Calculated properties

formula & symmetry & functional & remark & result \\
\hline
PbClBr & P3m1 & DFT (LDA) & - & highest Gamma-point phonon wavenumber of the calculated cell 173.2 1/cm \\
Ti$_2$WPd & Immm & SevenNet-l3i5 (machine-learned potential) & - & highest Gamma-point phonon wavenumber of the calculated cell 238.6 1/cm \\
Mg$_2$Zn$_4$SSe$_2$Te$_3$ & Pm & DFT-r2SCAN & - & highest Gamma-point phonon wavenumber of the calculated cell 336.1 1/cm; mixing enthalpy with respect to Pm Zn$_6$SSe$_2$Te$_3$ and Pm Mg$_6$SSe$_2$Te$_3$ 17.18 meV atom⁻¹ \\
La3YO6 & Cm & DFT-PBEsol & - & highest Gamma-point phonon wavenumber of the calculated cell 540.7 1/cm; mixing enthalpy with respect to C2/m Y$_2$O$_3$ and C2/m La$_2$O$_3$ 17.16 meV atom⁻¹ \\
Cu$_2$InGaSe$_4$ & I$\bar{4}$ & r²SCAN+D4 & - & highest Gamma-point phonon wavenumber of the calculated cell 312.2 1/cm; mixing enthalpy with respect to I$\bar{4}$2m CuInSe$_2$ and I$\bar{4}$2m CuGaSe$_2$ -4.915 meV atom⁻¹ \\
antimony telluroiodide & P3m1 & PET-OMat-S+D3(BJ) (machine-learned potential) & - & highest Gamma-point phonon wavenumber of the calculated cell 181.5 1/cm \\
Ag$_2$InCl$_3$ & Immm & DFT-PBEsol & - & highest Gamma-point phonon wavenumber of the calculated cell 236.5 1/cm \\
tetragonal Heusler FeRh$_2$Sn & - & SevenNet-0 (machine-learned potential) & not the ground state & highest Gamma-point phonon wavenumber of the calculated cell 198.2 1/cm \\
Ag$_2$TiSTe$_2$ & Cmc2$_1$ & PET-MAD-S 1.6 (machine-learned potential) & doubtful: the cells may differ in a second way, such as a distortion that only some of them made, so their differences needn't come from the stated change & highest Gamma-point phonon wavenumber of the calculated cell 377.3 1/cm \\
TaVRh$_2$ & P4/mmm & PET-OMat-S (machine-learned potential) & - & highest Gamma-point phonon wavenumber of the calculated cell 240.9 1/cm; mixing enthalpy with respect to P4/mmm VRh and P4/mmm TaRh -4.492 meV atom⁻¹ \\
Sc$_2$NiIr & Cmmm & MACE-MPA-0 (machine-learned potential) & - & highest Gamma-point phonon wavenumber of the calculated cell 253.8 1/cm \\
monoclinic ThCs2I2Br4 & C2/m & DFT-r2SCAN & - & highest Gamma-point phonon wavenumber of the calculated cell 182.7 1/cm; mixing enthalpy with respect to P$\bar{3}$m1 Cs$_2$ThI$_6$ and P$\bar{3}$m1 Cs$_2$ThBr$_6$ 2.689 meV atom⁻¹ \\
KRbMg$_2$Sb$_2$ & P4mm & DFT-r2SCAN & - & highest Gamma-point phonon wavenumber of the calculated cell 271.1 1/cm \\
RbKCl$_2$F$_2$ & Cmcm & DFT-r2SCAN & - & highest Gamma-point phonon wavenumber of the calculated cell 431.4 1/cm; mixing enthalpy with respect to I4/mmm RbClF and I4/mmm KClF 6.283 meV atom⁻¹ \\
Mg3CdAt8 & I-42m & HSE06+D3 & - & highest Gamma-point phonon wavenumber of the calculated cell 293.7 1/cm; mixing enthalpy with respect to P42/nmc MgAt$_2$ and P42/nmc CdAt$_2$ 0.296 meV atom⁻¹ \\
YIn3O6 & R3 & MACE-MPA-0 (machine-learned potential) & - & highest Gamma-point phonon wavenumber of the calculated cell 566.4 1/cm; mixing enthalpy with respect to R$\bar{3}$c In$_2$O$_3$ and R$\bar{3}$c Y$_2$O$_3$ 12.20 meV atom⁻¹ \\
Ca$_6$Sn$_2$NF & Fm$\bar{3}$m & DFT-r2SCAN & - & highest Gamma-point phonon wavenumber of the calculated cell 433.3 1/cm \\
Ba$_4$AsSbBr$_2$ & P2/m & DFT-r2SCAN & - & highest Gamma-point phonon wavenumber of the calculated cell 135.5 1/cm \\
CuAgBi$_2$O$_4$ & C2/m & DFT-r2SCAN & - & highest Gamma-point phonon wavenumber of the calculated cell 648.6 1/cm; mixing enthalpy with respect to C2/m CuBiO$_2$ and C2/m AgBiO$_2$ -3.286 meV atom⁻¹ \\
B1 calcium oxide & - & r²SCAN+rVV10 & - & highest Gamma-point phonon wavenumber of the calculated cell 399.7 1/cm \\
LaSc2RhZn2 & I4mm & PET-MAD-S 1.6 (machine-learned potential) & - & highest Gamma-point phonon wavenumber of the calculated cell 237.8 1/cm \\
In$_2$GaAlAs$_4$ & Pm & DFT-r2SCAN & - & highest Gamma-point phonon wavenumber of the calculated cell 350.3 1/cm; mixing enthalpy with respect to Amm2 In$_3$AlAs$_4$ and Amm2 Ga$_3$AlAs$_4$ 19.54 meV atom⁻¹ \\
NbCu & P2/m & PET-OMat-S (machine-learned potential) & - & highest Gamma-point phonon wavenumber of the calculated cell 261.6 1/cm \\
ordered Zn$_{0.5}$Cd$_{0.5}$Te & Pmn2$_1$ & DFT-r2SCAN & - & highest Gamma-point phonon wavenumber of the calculated cell 175.8 1/cm; mixing enthalpy with respect to P42/mnm ZnTe and P42/mnm CdTe 13.16 meV atom⁻¹ \\
ZnBr2 & P42/nmc & r²SCAN+D3(BJ) & - & highest Gamma-point phonon wavenumber of the calculated cell 253.8 1/cm \\
MgZrTiO$_5$ & Cmc2$_1$ & DFT-r2SCAN & - & highest Gamma-point phonon wavenumber of the calculated cell 755.4 1/cm; mixing enthalpy with respect to Cmcm MgTi$_2$O$_5$ and Cmcm MgZr$_2$O$_5$ 15.05 meV atom⁻¹ \\
In$_2$GaAlN$_2$P$_2$ & Amm2 & PET-OMAD-S (machine-learned potential) & - & highest Gamma-point phonon wavenumber of the calculated cell 519.1 1/cm; mixing enthalpy with respect to Amm2 Ga$_3$AlN$_2$P$_2$ and Amm2 In$_3$AlN$_2$P$_2$ -2.412 meV atom⁻¹ \\
Ge2SeS & Cm & r²SCAN+rVV10 & - & highest Gamma-point phonon wavenumber of the calculated cell 313.4 1/cm; mixing enthalpy with respect to R$\bar{3}$m GeSe and R$\bar{3}$m GeS 1.718 meV atom⁻¹ \\
HfRh3 & R-3m & SevenNet-0 (machine-learned potential) & - & highest Gamma-point phonon wavenumber of the calculated cell 157.6 1/cm \\
ZnCd$_5$Se$_6$ & P31m & DFT-PBEsol & - & highest Gamma-point phonon wavenumber of the calculated cell 205.1 1/cm; mixing enthalpy with respect to P63mc CdSe and P63mc ZnSe 3.479 meV atom⁻¹ \\
sodium chloride & P4$_2$/mnm & DFT-r2SCAN & - & highest Gamma-point phonon wavenumber of the calculated cell 223.9 1/cm \\
Au & Cmcm & EAM (force field) & - & highest Gamma-point phonon wavenumber of the calculated cell 119.0 1/cm \\